r2SCAN predicts that Pd5LaP2 (Immm) has an imaginary part of the interband dielectric function at 0.5 eV of 70, an imaginary part of the interband dielectric function at 0.75 eV of 37, an imaginary part of the interband dielectric function at 1 eV of 26, an imaginary part of the interband dielectric function at 1.25 eV of 22, an imaginary part of the interband dielectric function at 1.5 eV of 17 and an imaginary part of the interband dielectric function at 2 eV of 13.